crystal, functional, remark, "σ of the occupied KS level of H over sites, charge -1 [eV]"
interstitial H in amorphous InGaZnO4 (cooled at 3 K/ps), DD-PBE0, a learned potential made the glass; leaves out levels buried in the valence band, 0.18
interstitial H in amorphous In-Ga-Zn oxide (In:Ga:Zn = 1:2:1), DD-PBE0, a learned potential made the glass; leaves out levels buried in the valence band, 0.18
hydrogen interstitial defect in amorphous In-Ga-Zn oxide of metal composition In:Ga:Zn = 1:1:2, HSE06, a learned potential made the glass; probably too shallow; leaves out levels buried in the valence band, 0.22